Calculated properties

formula; system; method; remark; activation energy from the start of the reaction path [eV]; apparent barrier referenced to separated reactants [eV]
α-cristobalite SiO2(101) with 4.9 single silanols per nm²; reaction O-H* + V(NEtMe)4 → O-V(NEtMe)3* + HNEtMe (first ligand exchange), 1.63 nm² cell; r2SCAN+rVV10; "this method missed its lab check on barriers; a barrierless path may exist; a higher saddle may lie on the way; the saddle covers only a later part of the step"; 0.08; -1.18